Computed values

Q: What does HSE06 give for the (100) RuWO₅ surface in Pmma, No. 51 (t_film = 5.8 Å)?
A: The calculated band gap is 0.00 eV.

Q: What does r2SCAN give for the (112̄0) RuCoPbO₆ surface in P312, No. 149 (t_film = 7.6 Å) (remark: doubtful)?
A: The calculated band gap is 0.00 eV.